DFT results

La3ZnAlSeS6 in P63
functional: r²SCAN+rVV10
shear elastic modulus: 30 GPa
Young's modulus: 79 GPa

rhombohedral CuInF6 in R-3, rhombohedral
functional: HSE06+D3
magnetic moment: 0.00 μB/atom

(021) orthorhombic Ba2BiInS5 surface in Cmc21, orthorhombic
functional: r²SCAN+rVV10
surface energy per unit area: 0.68 J m⁻²

Li3Sb(OH)6F2 in C2/m
functional: r²SCAN+rVV10
enthalpy of formation: -1.74 eV per atom